a-HfO2 with an OH site density of 6.7 sites/nm², tetraisopropoxohafnium adsorbed, 2.39 nm² of surface per supercell by r²SCAN+rVV10 (remark: one patch of a glass that a learned potential made) → closest Hf···O contact, Hf of the molecule to O of the surface 2.16 angstrom, closest O···Hf contact, O of the molecule to Hf of the surface 2.18 angstrom, closest O···H contact, O of the molecule to H of the surface 1.60 angstrom, max. Δd/d_0 of the molecule's Hf-O bonds on adsorption 11 %, total Bader charge of the adsorbed molecule 0.02 e